Simulation summary

Q: What does the study of a defect in HSE06 (with r2SCAN's lattice and size correction) give for a nitrogen interstitial (N_{i}) in MgHgSi2P4 (I-4)?
A: The defect's donor level by HSE06, below the conduction-band bottom is 1.53 eV, the defect's acceptor level by HSE06, above the valence-band top is 1.15 eV and the defect's deepest level by HSE06, from the nearer band edge is 1.05 eV.